CaCu2O3 (Pmmn, No. 59), V_O^{×} (4-fold site), vs. pure elements, 24 atoms/cell; SevenNet-l3i5 (machine-learned potential); defect formation energy 2.60 eV
N3Ti2Zr(10-10) surface (P-3m1, No. 164), thickness t = 5.4 Å; PET-OMat-S (machine-learned potential); surface energy 2.51 J/m2
MnSnO4 (P2/m), neutral Mn vacancy, 24-atom cell; PBEsol; net spin moment of the cell 5 μB; largest spin moment on one atom 2.078 μB
Co2GeSi(001) surface (P21, No. 4), thickness t = 13.5 Å; PBEsol; mean distance to the nearest neighbour 2.296 Å; distance between the film's outermost nuclei 12.80 Å; shortest distance between two atoms 2.206 Å
cubic Laves phase V2Zr; rSCAN (remark: doubtful); density of states within about 0.4 eV of the Fermi level 1.791 states/eV per atom
GeMg2N4Si (Pc, No. 7); PET-MAD-S 1.6+D3(BJ) (machine-learned potential); bulk modulus 169 GPa
GeSiSn2(11-20) surface (R3m, No. 160), H-passivated thin film, t = 8.6 Å; r²SCAN+D3(BJ) (remark: doubtful: it includes the strain energy of another functional's geometry); surface energy relative to the bulk and H2 molecules 0.470 J/m²
akimotoite (MgO3Si) (R-3, No. 148), (11-20) slab, thickness t = 4.8 Å; PBE; mean distance to the nearest neighbour 1.771 Å; distance between the film's outermost nuclei 4.248 Å; shortest distance between two atoms 1.675 Å
Cd2SSe (Cm, No. 8); PET-OMAD-S (machine-learned potential); volume 26.4 Å³/atom
Co2CuNi(100) surface (I4/mmm, No. 139), thickness t = 5.1 Å; PBEsol; net moment 1.08 μB/atom
baddeleyite-type O2Ti(001) surface, thickness t = 12.3 Å; HSE06; electron affinity 4.38 eV; vs measured: O2Ti (rutile, P42/mnm): electron affinity 4 eV (single crystal, derived from Au barrier height, assuming effective mass 9 m0, Au Schottky barrier)
orthorhombic CaCl2(001) surface (Pnnm, No. 58), thickness t = 10.3 Å; HSE06; calculated band gap 6.21 eV; vs measured: bulk CaCl2 (Pnnm): band gap 10.5 eV (single crystal, XPS and quantum yield)
HfSe10Ti4 (P-3m1, No. 164), V_Se^{×} (site 4 of 5), 45-site supercell; PBE+D3(BJ); density of states within about 0.4 eV of the Fermi level 0.378 states/eV per atom
Nb3P4Ta (C2, No. 5); PET-OMat-S (machine-learned potential); volume 16.1 Å³/atom
Hf4NbN5 (R-3m); PBEsol; energy of formation -1.81 eV/atom
CdPb4STe4(11-20) surface (R3m, No. 160), thickness t = 4.4 Å; r²SCAN; ionization energy 5.04 eV